Calculated properties

Calculations on Cu2TiS3 (P2_1/m) with r²SCAN+rVV10 yield an exfoliation energy per unit area of 19.9 meV/Å², an energy cost per atom of exfoliating a layer of 62 meV atom⁻¹, a monolayer IP of 5.56 eV and a 1L electron affinity of 5.04 eV.
Calculations on UBrClF (R3m) with r²SCAN+rVV10 yield an exfoliation energy per unit area of 12.0 meV/Å², an energy cost per atom of exfoliating a layer of 45 meV atom⁻¹ and a vacuum level difference between the two sides of the monolayer of 0.16 eV.
Calculations on Dy(H2PO2)3 (C2/m) with r²SCAN+rVV10 (remark: 4f levels left out) yield an exfoliation energy per unit area of 19.6 meV/Å², an energy cost per atom of exfoliating a layer of 42 meV atom⁻¹, a monolayer IP of 6.72 eV and a 1L electron affinity of 0.88 eV.
Calculations on Zn(H2PO2)2 (Pmma) with r²SCAN+rVV10 yield an exfoliation energy per unit area of 18.1 meV/Å², an energy cost per atom of exfoliating a layer of 28 meV atom⁻¹, a monolayer IP of 6.45 eV, a 1L electron affinity of 1.06 eV and an out-of-plane distance between a layer's outermost nuclei of 7.27 angstrom.
With r²SCAN+rVV10, we obtain for BaSrAu (P3m1) an exfoliation energy per unit area of 31.2 meV/Å², an energy cost per atom of exfoliating a layer of 190 meV atom⁻¹, an exfoliation energy from a more stable stacking of 32.0 meV/Å², a monolayer DOS at EF of 0.58 per eV per atom and a single-layer work function Φ of 2.84 eV.
With r²SCAN+rVV10, we obtain for YPSe2S2 (P-1) an exfoliation energy per unit area of 15.2 meV/Å², an energy cost per atom of exfoliating a layer of 55 meV atom⁻¹, a monolayer IP of 6.64 eV, a 1L electron affinity of 4.27 eV and an out-of-plane distance between a layer's outermost nuclei of 5.24 angstrom.
Calculations on InSiTe3 (P-31m) with r²SCAN+rVV10 yield an exfoliation energy per unit area of 16.7 meV/Å², an energy cost per atom of exfoliating a layer of 72 meV atom⁻¹ and a monolayer IP of 5.51 eV.
Calculations on Ca2CoSi (Fmm2) with r²SCAN+rVV10 yield an exfoliation energy per unit area of 53.5 meV/Å², an energy cost per atom of exfoliating a layer of 181 meV atom⁻¹, an exfoliation energy from a more stable stacking of 54.3 meV/Å², a monolayer DOS at EF of 0.88 per eV per atom and a single-layer work function Φ of 3.05 eV.
Calculations on FeSe (P2/c) with r²SCAN+rVV10 yield an exfoliation energy per unit area of 19.4 meV/Å², an energy cost per atom of exfoliating a layer of 62 meV atom⁻¹, a monolayer IP of 5.05 eV and a 1L electron affinity of 4.97 eV.
Calculations on VO(PO4) (P4/nmm) with r²SCAN+rVV10 yield an exfoliation energy per unit area of 22.5 meV/Å², an energy cost per atom of exfoliating a layer of 61 meV atom⁻¹, a monolayer IP of 8.05 eV and a 1L electron affinity of 6.06 eV.
With r²SCAN+rVV10, we obtain for Sr6PdN (C2/m) an exfoliation energy per unit area of 49.7 meV/Å², an energy cost per atom of exfoliating a layer of 302 meV atom⁻¹, a monolayer DOS at EF of 0.56 per eV per atom, a single-layer work function Φ of 2.77 eV and a single-layer total magnetization of 0.59 μB per formula unit.
With r²SCAN+rVV10, we obtain for SrFeC (P4/nmm) an exfoliation energy per unit area of 83.3 meV/Å², an energy cost per atom of exfoliating a layer of 173 meV atom⁻¹, a monolayer DOS at EF of 0.84 per eV per atom, a single-layer work function Φ of 3.58 eV and an out-of-plane distance between a layer's outermost nuclei of 5.05 angstrom.
Calculations on Hf2TeS6 (C2/m) with r²SCAN+rVV10 yield an exfoliation energy per unit area of 16.0 meV/Å², an energy cost per atom of exfoliating a layer of 63 meV atom⁻¹ and an exfoliation energy from a more stable stacking of 17.3 meV/Å².
Calculations on Ba2NiZn (R3m) with r²SCAN+rVV10 yield an exfoliation energy per unit area of 37.1 meV/Å², an energy cost per atom of exfoliating a layer of 153 meV atom⁻¹, a monolayer DOS at EF of 0.97 per eV per atom, a single-layer work function Φ of 2.74 eV and an out-of-plane distance between a layer's outermost nuclei of 4.17 angstrom.
With r²SCAN+rVV10, we obtain for PdPoBr2 (P2_1/m) an exfoliation energy per unit area of 19.6 meV/Å², an energy cost per atom of exfoliating a layer of 67 meV atom⁻¹ and a monolayer IP of 6.78 eV.
Calculations on La4P2Te (R-3m) with r²SCAN+rVV10 yield an exfoliation energy per unit area of 78.1 meV/Å², an energy cost per atom of exfoliating a layer of 177 meV atom⁻¹, a monolayer DOS at EF of 0.81 per eV per atom, a single-layer work function Φ of 3.21 eV and a single-layer total magnetization of 2.16 μB per formula unit.
With r²SCAN+rVV10, we obtain for AlSiPS (P3m1) an exfoliation energy per unit area of 16.0 meV/Å², an energy cost per atom of exfoliating a layer of 44 meV atom⁻¹, an exfoliation energy from a more stable stacking of 17.3 meV/Å² and a vacuum level difference between the two sides of the monolayer of 1.03 eV.
Calculations on Co2TaS3 (P2_1/m) with r²SCAN+rVV10 yield an exfoliation energy per unit area of 22.9 meV/Å², an energy cost per atom of exfoliating a layer of 70 meV atom⁻¹, a single-layer work function Φ of 4.84 eV, an out-of-plane distance between a layer's outermost nuclei of 3.32 angstrom and a repeat distance per layer in the bulk of 5.76 angstrom.
Calculations on MnPdO4 (C2/m) with r²SCAN+U+rVV10 yield an exfoliation energy per unit area of 22.9 meV/Å², an energy cost per atom of exfoliating a layer of 58 meV atom⁻¹, an exfoliation energy from a more stable stacking of 23.4 meV/Å² and a monolayer IP of 8.29 eV.
With r²SCAN+rVV10, we obtain for ordered SbTe0.5S2.5 (Cmcm) an exfoliation energy per unit area of 16.5 meV/Å², an energy cost per atom of exfoliating a layer of 68 meV atom⁻¹ and an exfoliation energy from a more stable stacking of 23.6 meV/Å².
Calculations on C14H12CdN6O2S2 (P2_1/c) with r²SCAN+rVV10 yield an exfoliation energy per unit area of 27.1 meV/Å², an energy cost per atom of exfoliating a layer of 28 meV atom⁻¹, an interlayer binding energy without relaxation of the isolated layer of 38.2 meV/Å² and a monolayer IP of 6.36 eV.
Calculations on CaInI4 (C2/m) with r²SCAN+rVV10 yield an exfoliation energy per unit area of 11.8 meV/Å², an energy cost per atom of exfoliating a layer of 66 meV atom⁻¹, an exfoliation energy from a more stable stacking of 12.3 meV/Å², a monolayer DOS at EF of 0.67 per eV per atom and a single-layer work function Φ of 5.02 eV.
With r²SCAN+rVV10, we obtain for Bi2Ge2Te5 (P-3m1) an exfoliation energy per unit area of 19.0 meV/Å², an energy cost per atom of exfoliating a layer of 33 meV atom⁻¹ and a monolayer IP of 5.23 eV.
With r²SCAN+rVV10, we obtain for ZnSn4Sb5 (R3m) an exfoliation energy per unit area of 16.9 meV/Å², an energy cost per atom of exfoliating a layer of 28 meV atom⁻¹, an exfoliation energy from a more stable stacking of 37.2 meV/Å², a monolayer DOS at EF of 0.40 per eV per atom and a vacuum level difference between the two sides of the monolayer of 0.21 eV.